Task: estimate the ωB97M-V//ωB97X-D3(BJ) result for the gas-phase dissociation GaCpCl2⁻ (rearranged) → GaCl2 + Cp⁻ (remark: not checked against measurements).
Answer: 0 K dissociation energy 2.28 eV

Task: estimate the ωB97M-V//ωB97X-D3(BJ) result for the gas-phase fragmentation of TeCl(NCO)⁺ to Cl⁺ and neutral Te(NCO) (remark: not checked against measurements).
Answer: 0 K dissociation energy 6.85 eV

Q: What does ωB97M-V//ωB97X-D3(BJ) give for the gas-phase dissociation AsH2(OEt)⁺ → AsH2⁺ + OEt (remark: not checked against measurements; a structure keeps a stray imaginary mode)?
A: The 0 K dissociation energy is 3.02 eV.

Task: estimate the ωB97M-V//ωB97X-D3(BJ) result for the gas-phase fragmentation of IrH2F⁺ to H⁺ and neutral IrHF (remark: not checked against measurements; a ground state's spin is unsure).
Answer: 0 K dissociation energy 7.06 eV

Q: What does ωB97M-V//ωB97X-D3(BJ) give for the gas-phase dissociation InCl2(Me-amd)⁺ → InCl2⁺ + Me-amd (Me-amd: N,N'-dimethylacetamidinato) (remark: not checked against measurements)?
A: The 0 K dissociation energy is 3.52 eV.

Task: estimate the ωB97M-V//ωB97X-D3(BJ) result for the gas-phase dissociation HfMeF3⁻ → HfMeF2 + F⁻ (remark: not checked against measurements).
Answer: 0 K dissociation energy 3.87 eV

Q: What does ωB97M-V//ωB97X-D3(BJ) give for the gas-phase fragmentation of AuF2⁺ to F⁺ and neutral AuF (remark: not checked against measurements; includes a large, rough spin-orbit shift)?
A: The 0 K dissociation energy is 8.36 eV.

Task: estimate the ωB97M-V//ωB97X-D3(BJ) result for the gas-phase dissociation GaMe3(AsH3)⁺ → GaMe2(AsH3)⁺ + CH3 (remark: not checked against measurements).
Answer: 0 K dissociation energy 0.45 eV

Task: estimate the ωB97M-V//ωB97X-D3(BJ) result for the gas-phase dissociation 1-C4F8⁺ → CF2CFCF2CF2⁺ + F (parent molecule: octafluoro-1-butene) (remark: not checked against measurements).
Answer: 0 K dissociation energy 3.74 eV

Q: What does ωB97M-V//ωB97X-D3(BJ) give for the reaction FeF2(CO)⁺(g) → FeF2(g) + CO⁺(g) (remark: not checked against measurements)?
A: The 0 K dissociation energy is 4.65 eV.

Q: What does ωB97M-V//ωB97X-D3(BJ) give for the gas-phase dissociation NbMe⁻ → Nb⁻ + CH3 (remark: not checked against measurements; a ground state's spin is unsure; an atom's spin-orbit lowering may be too small)?
A: The 0 K dissociation energy is 2.49 eV.

Q: What does ωB97M-V//ωB97X-D3(BJ) give for the gas-phase dissociation Mo(MeCp)⁻ → Mo + MeCp⁻ (remark: not checked against measurements)?
A: The 0 K dissociation energy is 1.58 eV.

Task: estimate the ωB97M-V//ωB97X-D3(BJ) result for the gas-phase dissociation Hhfac⁻ → CF3C(O)CHC(CF2)OH⁻ + F (parent molecule: hexafluoroacetylacetone (enol)) (remark: not checked against measurements).
Answer: 0 K dissociation energy 3.74 eV

Q: What does ωB97M-V//ωB97X-D3(BJ) give for loss of Cl⁻ from gaseous TaCl3(NH2)⁻ to give TaCl2(NH2) (remark: not checked against measurements; spin-contaminated; a ground state's spin is unsure)?
A: The 0 K dissociation energy is 2.26 eV.

Q: What does ωB97M-V//ωB97X-D3(BJ) give for the gas-phase dissociation WOF4(NHMe2)⁺ (in loosely held pieces) → WOF3(NHMe2)⁺ + F (remark: not checked against measurements)?
A: The 0 K dissociation energy is 3.06 eV.

Q: What does ωB97M-V//ωB97X-D3(BJ) give for the dissociation of NiS⁺ into Ni and S⁺ in the gas phase (remark: not checked against measurements)?
A: The 0 K dissociation energy is 5.16 eV.